Calculated properties

1. diffusion of the pair of substitutional Mg and a vacancy on Ni sites along the Σ5 (310)[001] symmetric tilt grain boundary in CsCl-type NiAl: DFT (r2SCAN) (remark: not checked against measurements) point-defect segregation energy from bulk NiAl (negative if exothermic) -2.12 eV